Computed values

Calculations on La5ZnPb3 (space group P63/mcm) (-1.6% biaxial strain in the (0001) plane) with r²SCAN+rVV10 yield a density of states N(E) averaged over approximately EF ± 0.4 eV of 1.021 states/eV per atom, a strain energy per atom of 6.167 meV/atom and a ⟨σ∥⟩ (tension positive) of -1.955 GPa. Calculations on WCr2PtP (space group P4/mmm) with LDA yield a density of states N(E) averaged over approximately EF ± 0.4 eV of 1.316 states/eV per atom and a maximum atom-resolved spin moment of 1.828 Bohr magnetons.